Simulation summary

r2SCAN and r2SCAN+rVV10 gives orthorhombic InAsS3 (No. 62) a highest longitudinal-optic (LO) polar mode frequency of 366 cm⁻¹.
r2SCAN and HSE06 predicts that tetragonal YCu2O4 (No. 88) has a highest longitudinal-optic (LO) polar mode frequency of 648 cm⁻¹.
r2SCAN predicts that orthorhombic Y2ScSbO7 (No. 74) has a main Raman peak position of 763 cm⁻¹, a % of total integrated Raman intensity in the dominant peak of 27, a Raman scattering efficiency of the most intense mode of 120 ×10⁻⁹ per cm per sr, a total Raman efficiency S_tot of 440 ×10⁻⁹ per cm per sr and an average electronic dielectric constant of 4.06.
r2SCAN+U predicts that orthorhombic LiFePO4 (No. 63) (absolute temperature 600 K) has a phonon frequency below which 50% of the heat is carried for a grain size of 100 nm of 104 cm⁻¹ and a phonon frequency below which 90% of the heat is carried for a grain size of 100 nm of 278 cm⁻¹.